compound, space group, functional, volume [Å³ per atom]
orthorhombic HfO₃Sr, "Pnma, orthorhombic", r²SCANh, 14